First-principles data

Formula	Symmetry	Functional	Long-wavelength limit of the optical refractive index n_∞	Clamped-ion dielectric permittivity ε(∞)	589 nm refractive index	Long-wavelength birefringence	Birefringence (λ = 589 nm)	Threshold energy for direct absorption of 1 per micrometer [eV]
PtGeSe	Pca2_1, #29	r²SCAN shifted to the HSE06 gap	4.21	17.7	5.26	0.021	0.280	1.49